{"compound": "dissociative attachment process e + BOCl₂ → Cl⁻ + BOCl in the gas phase", "method": "ωB97M-V//ωB97X-D3(BJ)", "remark": "not checked against measurements", "thermodynamic energy threshold E_thr at 0 K [eV]": -2.48}
{"compound": "gas-phase dissociative electron attachment e⁻ + Ta(NtBu)F2 → TaF2⁻ + NtBu", "method": "B2GP-PLYP-D3(BJ)//ωB97X-D3(BJ)", "remark": "not checked against measurements; a ground state's spin is unsure", "thermodynamic energy threshold E_thr at 0 K [eV]": 4.87}
{"compound": "gas-phase dissociative ionization e⁻ + MgCp(SMe) → MgCp⁺ + SMe + 2 e⁻", "method": "ωB97M-V//ωB97X-D3(BJ)", "remark": "not checked against measurements", "thermodynamic energy threshold E_thr at 0 K [eV]": 9.77}
{"compound": "gas-phase dissociative electron attachment e⁻ + Mo(NtBu)H → Mo(NtBu) + H⁻", "method": "B2GP-PLYP-D3(BJ)//ωB97X-D3(BJ)", "remark": "not checked against measurements; a ground state's spin is unsure; spin-contaminated", "thermodynamic energy threshold E_thr at 0 K [eV]": 2.40}
{"compound": "gas-phase dissociative ionization e⁻ + Si(tBu)F2 → Si(tBu)F⁺ + F + 2 e⁻", "method": "B2GP-PLYP-D3(BJ)//ωB97X-D3(BJ)", "remark": "not checked against measurements", "thermodynamic energy threshold E_thr at 0 K [eV]": 13.23}
{"compound": "electron-induced loss of a singly charged oxygen cation from gas-phase PO(OH) leaving neutral P(OH) and 2 free electrons", "method": "PBE0-D3(BJ)//ωB97X-D3(BJ)", "remark": "not checked against measurements", "thermodynamic energy threshold E_thr at 0 K [eV]": 20.67}
{"compound": "gas-phase dissociative ionization e⁻ + AlMe(NH2) → Al(NH2)⁺ + CH3 + 2 e⁻", "method": "CCSD(T)//ωB97X-D3(BJ)", "remark": "not checked against measurements", "thermodynamic energy threshold E_thr at 0 K [eV]": 10.10}
{"compound": "the gas-phase dissociative electron attachment e⁻ + MoCl2(CO)3 → MoCl(CO)3⁻ + Cl", "method": "B2GP-PLYP-D3(BJ)//ωB97X-D3(BJ)", "remark": "not checked against measurements; a ground state's spin is unsure", "thermodynamic energy threshold E_thr at 0 K [eV]": -0.64}
{"compound": "e + IrHCl → H + IrCl+ + 2e (dissociative ionization, gas phase)", "method": "PBE0-D3(BJ)//ωB97X-D3(BJ)", "remark": "not checked against measurements", "thermodynamic energy threshold E_thr at 0 K [eV]": 11.82}
{"compound": "the gas-phase dissociative ionization e⁻ + CF3CH=CHCF3 → CF3CHCCF3 + H⁺ + 2 e⁻", "system": "parent molecule: (E)-1,1,1,4,4,4-hexafluoro-2-butene", "method": "CCSD(T)//ωB97X-D3(BJ)", "thermodynamic energy threshold E_thr at 0 K [eV]": 18.52}
{"compound": "dissociative electron ionisation of isolated In(SH) (products: In⁺, SH, 2 e⁻)", "method": "B2GP-PLYP-D3(BJ)//ωB97X-D3(BJ)", "remark": "not checked against measurements", "thermodynamic energy threshold E_thr at 0 K [eV]": 8.96}
{"compound": "dissociative attachment process e + GeCl(OH)₂ → Cl⁻ + Ge(OH)₂ in the gas phase", "method": "PBE0-D3(BJ)//ωB97X-D3(BJ)", "remark": "not checked against measurements", "thermodynamic energy threshold E_thr at 0 K [eV]": -1.55}
{"compound": "the gas-phase dissociative ionization e⁻ + MoO2EtCl → MoO2Cl + C2H5⁺ + 2 e⁻", "method": "B2GP-PLYP-D3(BJ)//ωB97X-D3(BJ)", "remark": "not checked against measurements", "thermodynamic energy threshold E_thr at 0 K [eV]": 11.05}
{"compound": "the gas-phase dissociative ionization e⁻ + HfCl(NH2) → Hf(NH2)⁺ + Cl + 2 e⁻", "method": "PBE0-D3(BJ)//ωB97X-D3(BJ)", "remark": "not checked against measurements; the spin-orbit correction may lower a closed shell slightly too much", "thermodynamic energy threshold E_thr at 0 K [eV]": 11.45}
{"compound": "dissociative attachment process e + GeHFCl → F⁻ + GeHCl in the gas phase", "method": "B2GP-PLYP-D3(BJ)//ωB97X-D3(BJ)", "remark": "not checked against measurements", "thermodynamic energy threshold E_thr at 0 K [eV]": 0.47}
{"compound": "gas-phase dissociative ionization e⁻ + HfMe4 → HfMe3 + CH3⁺ + 2 e⁻", "method": "B2GP-PLYP-D3(BJ)//ωB97X-D3(BJ)", "remark": "not checked against measurements", "thermodynamic energy threshold E_thr at 0 K [eV]": 13.27}
{"compound": "gas-phase ion-pair formation e⁻ + SiCl3(dmp) → SiCl3⁻ + dmp⁺ (rearranged) + e⁻", "system": "dmp: 3-dimethylaminopropyl", "method": "PBE0-D3(BJ)//ωB97X-D3(BJ)", "remark": "not checked against measurements", "thermodynamic energy threshold E_thr at 0 K [eV]": 6.02}
{"compound": "e + SiF₂(NH₂) → F + SiF(NH₂)+ + 2e (dissociative ionization, gas phase)", "method": "B2GP-PLYP-D3(BJ)//ωB97X-D3(BJ)", "remark": "not checked against measurements", "thermodynamic energy threshold E_thr at 0 K [eV]": 13.76}
{"compound": "e + RhH(PF₃)₂ → H + Rh(PF₃)₂+ + 2e (dissociative ionization, gas phase)", "method": "B2GP-PLYP-D3(BJ)//ωB97X-D3(BJ)", "remark": "not checked against measurements", "thermodynamic energy threshold E_thr at 0 K [eV]": 10.28}
{"compound": "gas-phase ion-pair formation e⁻ + SiF3(hfac) → SiF3⁺ + hfac⁻ + e⁻", "system": "hfac: hexafluoroacetylacetonato", "method": "PBE0-D3(BJ)//ωB97X-D3(BJ)", "remark": "not checked against measurements", "thermodynamic energy threshold E_thr at 0 K [eV]": 9.70}
{"compound": "the gas-phase ion-pair formation e⁻ + SnH2(NMe2) → SnH2⁺ (as loosely held pieces) + NMe2⁻ + e⁻", "method": "PBE0-D3(BJ)//ωB97X-D3(BJ)", "remark": "not checked against measurements", "thermodynamic energy threshold E_thr at 0 K [eV]": 8.95}
{"compound": "dissociative attachment process e + HCOOH → H⁻ + HOCO in the gas phase", "system": "parent molecule: formic acid", "method": "r2SCAN-D4//ωB97X-D3(BJ)", "remark": "not checked against measurements", "thermodynamic energy threshold E_thr at 0 K [eV]": 3.39}
{"compound": "gas-phase ion-pair formation e⁻ + SiH(OMe) → SiH⁻ + OCH3⁺ (rearranged) + e⁻", "method": "ωB97M-V//ωB97X-D3(BJ)", "remark": "not checked against measurements", "thermodynamic energy threshold E_thr at 0 K [eV]": 10.71}
{"compound": "gas-phase ion-pair formation e⁻ + TaCl4(NHMe) → TaCl4⁻ + NHMe⁺ (rearranged) + e⁻", "method": "ωB97M-V//ωB97X-D3(BJ)", "remark": "not checked against measurements; a ground state's spin is unsure", "thermodynamic energy threshold E_thr at 0 K [eV]": 7.38}
{"compound": "the gas-phase dissociative electron attachment e⁻ + HNMe2 → NHMe⁻ + CH3", "system": "parent molecule: dimethylamine", "method": "B2GP-PLYP-D3(BJ)//ωB97X-D3(BJ)", "remark": "not checked against measurements", "thermodynamic energy threshold E_thr at 0 K [eV]": 2.98}
{"compound": "gas-phase dissociative ionization e⁻ + GeH2(SMe2) → GeH2⁺ (as loosely held pieces) + Me2S + 2 e⁻", "method": "r2SCAN-D4//ωB97X-D3(BJ)", "remark": "not checked against measurements", "thermodynamic energy threshold E_thr at 0 K [eV]": 10.06}
{"compound": "Ta(NH₂)₂⁻ + O dissociation channel of electron attachment to an isolated TaO(NH₂)₂ molecule", "method": "PBE0-D3(BJ)//ωB97X-D3(BJ)", "remark": "not checked against measurements", "thermodynamic energy threshold E_thr at 0 K [eV]": 7.93}
{"compound": "the gas-phase dissociative ionization e⁻ + GeH2F2 → GeHF2 + H⁺ + 2 e⁻", "method": "PBE0-D3(BJ)//ωB97X-D3(BJ)", "remark": "not checked against measurements", "thermodynamic energy threshold E_thr at 0 K [eV]": 17.03}
{"compound": "dissociative attachment process e + SiFClBrI → I⁻ + SiFClBr in the gas phase", "method": "r2SCAN-D4//ωB97X-D3(BJ)", "remark": "not checked against measurements", "thermodynamic energy threshold E_thr at 0 K [eV]": 0.03}
{"compound": "SiH₂I⁻ + Cl dissociation channel of electron attachment to an isolated SiH₂ClI molecule", "method": "PBE0-D3(BJ)//ωB97X-D3(BJ)", "remark": "not checked against measurements", "thermodynamic energy threshold E_thr at 0 K [eV]": 2.41}
{"compound": "gas-phase dissociative ionization e⁻ + Si(CH2SiMe3)F3 → SiF3⁺ + CH2SiMe3 + 2 e⁻", "method": "r2SCAN-D4//ωB97X-D3(BJ)", "remark": "not checked against measurements", "thermodynamic energy threshold E_thr at 0 K [eV]": 13.36}
{"compound": "gas-phase dissociative electron attachment e⁻ + ZrPhCl3 → ZrPhCl2 + Cl⁻", "method": "ωB97M-V//ωB97X-D3(BJ)", "remark": "not checked against measurements", "thermodynamic energy threshold E_thr at 0 K [eV]": 1.48}